Computed values

4H-SiC (P63mc, #186), Ru at an interstitial site, 4H polytype, charge +1, spin 1/2, about Cs symmetry, nucleus: Si with 4 C at 1.88 Å, 3.76 Å from the atom with the most spin by HSE06 -> integrated spin magnetization in the atom's Voronoi volume 0.022 electrons, spin-up minus spin-down s occupation in the atom's PAW sphere 0.003 electrons, Np↑ − Np↓ in the atom's PAW sphere 0.003 electrons, d contribution to the site's PAW-sphere spin magnetisation 0.005 electrons
monoclinic HfO2 (P21/c, #14), pair made of a W substitutional on Hf and a Hf vacancy, charge -1, spin 1/2, about C1 symmetry, nucleus: Hf with 7 O at 2.05 to 2.26 Å, 3.63 Å from the atom with the most spin by HSE06 (remark: this charge is never the stable one) -> integrated spin magnetization in the atom's Voronoi volume 0.000 electrons